First-principles data

Calculations on a slab model of the monoclinic Hf<sub>0.5</sub>Zr<sub>0.5</sub>O<sub>2</sub> (001) surface (P21/c, free-standing, 6 cation layers) (alternating Hf and Zr planes, 2 HF adsorbed per 27 Å² cell on each surface) with r2SCAN+rVV10 (remark: the same calculation in HSE06 missed its lab check; sensitive to the arrangement of H; the k-mesh can miss a band edge) yield an ionization energy (IE) from the bulk VBM to the higher of the two faces' vacuum levels of 7.99 eV and an ionization energy from the bulk VBM at the surface with the lower vacuum level of 6.75 eV.
Calculations on gaseous SiI4⁻ (doublet, anion of: silicon tetraiodide) with ωB97X-D3(BJ) yield a Hirshfeld charge q(Si) of 0.06 e, a lowest I Hirshfeld atomic charge of -0.32 e, a most positive I net atomic charge by Hirshfeld partitioning of -0.21 e, a Hirshfeld spin population ρ<sub>spin</sub>(Si) of 0.31, a lowest spin population on an individual iodine atom from Hirshfeld analysis of 0.07 and a highest Hirshfeld atomic spin density on any I atom of 0.28.